First-principles data

| compound | space group | system | method | remark | isotropic ⁶⁷Zn hyperfine coupling a [MHz] | axial ⁶⁷Zn hyperfine coupling b (A∥ = a + 2b) [MHz] |
|---|---|---|---|---|---|---|
| wurtzite ZnO | P63mc | interstitial N, charge +2, spin 1/2, about Cs symmetry, nucleus: Zn with 4 O at 1.93 to 2.15 Å, 2.88 Å from the atom with the most spin, mean of 2 alike | DD-PBE0 on HSE06 geometries | this charge is never the stable one; the isotropic part lacks core polarization | 6.97 | 1.02 |